Computed values

Within DFT-r2SCAN, one nitrogen atom introduced into the amorphous W36Si14N50 structure (in one cell, at the highest saddle of the easiest endless path, with nearby atoms W 1.78, W 1.95, W 2.42 Å away) (remark: a learned potential made the glass) is found to have an imaginary vibrational frequency of N in the fixed host (lowest of three modes) of 71 cm⁻¹, a vibrational frequency of N in the fixed host (middle of three modes) of 415 cm⁻¹ and a vibrational frequency of N in the fixed host (highest of three modes) of 942 cm⁻¹.